First-principles data

* a-InGaZnO4 (low density, 5.24 g/cc), O atom (bonded to 1 In, 1 Ga and 2 Zn; 3.40 Å from the defect) at interstitial H (charge -1; as a hydroxyl; nearest metals Zn at 2.5 Å, In at 2.7 Å, Zn at 2.7 Å, Ga at 3.0 Å and Zn at 3.2 Å): LAK on r²SCAN geometries (remark: such values missed their lab check; a learned potential made the glass; metals trap two of the electrons, and in HSE06 such forms are almost never as stable as charge +1; includes a lasting rearrangement of the glass) C_Q (e²qQ/h) of ¹⁷O 1.90 MHz